Task: estimate the r²SCAN+SOC result for ScPd6Sb (P4/mmm).
Answer: calculated band-gap energy 0.00 eV

Q: What does DFT-HSE06 give for GaAl$_{6}$Sb$_{7}$ (I$\bar{4}$m2, #119)?
A: The calculated band-gap energy is 1.55 eV.